First-principles data

Within ωB97X-D3(BJ), gaseous Mo(OH)Cl3I is found to have a dipole moment of 1.00 D. The etch step (*N)2SiF2 + HF(g) + HF(g) → (*N)SiF3 + *NH + HF(g) (HF breaking the Si-N back bond, with a second HF as the proton's relay; once the site has reacted with 1 HF; the site also has a dative bond to *NH2) on β-Si3N4(0001) with 6.0 F and 6.0 NH per nm² (1.50 nm² cell) was studied in RPBE//r2SCAN+rVV10 (remark: not checked against measurements; other bonds change too), where its reaction energy (from the separated reactants to the separated products) equals -1.68 eV, its reaction energy (from the separated reactants to the separated products, at the best site found) equals -1.56 eV, its reaction energy (from the separated reactants to the adsorbed products, before desorption) equals -1.61 eV and its desorption energy of the gaseous product equals -0.07 eV. P63mc ZnO containing 1.2×10²¹ cm⁻³ of As_Zn substitutional defects (2.78% of Zn sites) (periodic neutral dopants, r2SCAN lattice of the undoped material, dopant site symmetry m, SOC not included) was studied in HSE06 on r2SCAN geometries (remark: this method missed its lab check; another form is close in energy, and other methods may prefer it), where its rise of the absorption edge (undoped host with as many electrons in rigid bands) equals 1.320 eV, its optical effective mass (undoped host with as many electrons in rigid bands) equals 0.447 m_e and its unscreened plasma energy (undoped host with as many electrons in rigid bands) equals 1.90 eV. The reaction ZnEt* → Zn* + Et* (further dissociation; following ZnEt2 → ZnEt* + Et*; the grafted Zn is bonded to three Co of the surface) on clean Co(0001) (surface cell area 0.84 nm²) was studied in transition-state theory on RPBE//r2SCAN+rVV10 (remark: not checked against measurements), where its log10 of the rate constant of crossing the barrier in s⁻¹ (100 °C) equals -2.9, its log10 of the rate constant of crossing the barrier in s⁻¹ (200 °C) equals 0.3, its log10 of the rate constant of crossing the barrier in s⁻¹ (300 °C) equals 2.5 and its log10 of the rate constant of crossing the barrier in s⁻¹ (400 °C) equals 4.0. the aqueous conversion of [Sc(NH2O)(H2O)5]²⁺ (distorted pentagonal bipyramidal, singlet, ligand bound by 1 O on N and 1 amine N) to [Sc(NH2OH)(OH)(H2O)4]²⁺ (octahedral, singlet, ligand bound by 1 O on N, protonated at amine N) (balanced by liquid water; ligand, in any protonation state: hydroxylamine) was studied in PBE0-D3(BJ)/SMD//B3LYP-D4 with no outer waters (remark: not checked against measurements), where its standard Gibbs energy change at 25 °C equals 13.0 kJ/mol. B incorporated on the Si sublattice in hexagonal Si2 Ta1 [No. 180] was studied in DFT (r2SCAN) (remark: not checked against measurements), where its formation energy relative to that of B's most stable site (extreme Si-rich limit, where a native defect costs no energy) equals 1.48 eV. Within r2SCAN ΔSCF on HSE06 geometries, an In atom (bonded to 6 O at 2.05 to 2.35 Å; 3.6 Å from the defect's centre; 2.4 Å into the amorphous InGa3Zn2O8 from the interface) at an O vacancy with added 2 H (charge +4; 1.0 Å into the amorphous HfO2 from the interface) in a stack of a-HfO2/a-InGa3Zn2O8 stack (remark: atoms' shifts narrowly missed their lab check; one small model of the interface; includes a wider rearrangement of the stack; the passivant doesn't stay bonded at the defect) is found to have a core-level In 3d binding-energy shift (relative to the mean line inside the amorphous InGa3Zn2O8 without the defect) of 0.54 eV. the reaction Si3H8* → SiH3SiH2* + SiH3* on Si-terminated MnP-type RhSi(011) (axes b < a < c) precovered with 4.4 PF3 per nm² (1.58 nm² surface supercell) was studied in rev-vdW-DF2 (remark: this method missed its lab check on clean surfaces' barriers; an adsorbed state may be short-lived; only an estimate, as no saddle converged), where its reverse activation barrier from the separately adsorbed products equals 1.12 eV. Within LAK with a full core hole on r2SCAN geometries, an O atom (neighbours Zn at 1.94 Å (which has 4 O), In at 2.11 Å (6 O), In at 2.15 Å (5 O)) in amorphous indium zinc oxide with an atomic In:Zn ratio of 2:1 (defect-free, melt-quenched sample 3, broadened by 1 eV, energy scale aligned to the experimental peak of ZnO) (remark: such values missed their lab check; a learned potential made the glass) is found to have an onset of the O K-edge absorption (where the cross-section reaches 0.25 Mb) of 531.01 eV, a centroid of the O K-edge absorption (over 528 to 548 eV) of 538.17 eV, a peak energy of the O K-edge absorption (1st of 2 peaks) of 533.4 eV and a peak energy of the O K-edge absorption (2nd of 2 peaks) of 537.9 eV. Sb incorporated on the Y sublattice in cubic Y2O3 (Y site with O coordination number 6 and average bond distance 2.28 Å, supercell moment 0 μB for charge -2, 1 μB for charge -3) was studied in DD-r2SCAN + one-dimensional multiphonon theory with HSE06 coupling (remark: a lower electronic state was found; it has rearranged away from the named sites; one charge is never the lowest (negative U); one vibration describes it poorly; such values missed their lab check badly, and real capture can be far faster), where its direct multiphonon capture cross-section at 300 K (electron capture at charge -2) equals 2.4e-22 cm². Within r2SCAN+rVV10, the band of the symmetric C-H stretch of CH3 bonded to N (5 modes per cell) at the reacting site after the step HfCp(NMe2)3 → Hf(C5H5)(NMe2)2* + NMe2* on clean p(2×2)-reconstructed Si(100) surface with asymmetric dimers (1.2 nm² supercell) (remark: the product may have lower forms) is found to have a harmonic wavenumber (intensity-weighted mean) of 2952 cm-1, an anharmonic wavenumber (Morse estimate) of 2814 cm-1 and a harmonic wavenumber with D in place of H of 2119 cm-1. A Te–vacancy defect pair (Te_As–V_In) in CuAu-I ordered InGaAs2 [No. 115] (ordered model with indium and gallium on alternate (001) planes (actual alloy mostly disordered), defect charge -2) was studied in DFT (r2SCAN) (remark: such values missed their lab check; one k-point can split like atoms by about 0.3 eV), where its initial-state As 3d binding-energy shift from the perfect crystal (one atom 2.8 Å from the defect's centre) equals -0.92 eV, its initial-state As 3d binding-energy shift from the perfect crystal (mean over 2 atoms 2.9 Å from the defect's centre) equals -0.90 eV and its initial-state As 3d binding-energy shift from the perfect crystal (mean over 2 atoms 4.3 Å from the defect's centre) equals -0.37 eV.